First-principles data

[BEEF-vdW] MoTiSiGe₃ [C2], -1.5% biaxial strain in the (010) plane (remark: doubtful): strain energy per atom = 7.244 meV/atom
[PET-MAD-S 1.6 (machine-learned potential)] Li₄HF₃ [Pm3̄m], +1.5% shear strain between [110] and [001]: strain energy per atom = 0.320 meV/atom, shearing stress (τ) = 0.882 GPa